Simulation summary

[rev-vdW-DF2] the reaction CH2C* → CH2* + C* on Ru(10-11) (remark: this method missed its lab check): activation barrier relative to the adsorbed reactant = 1.12 eV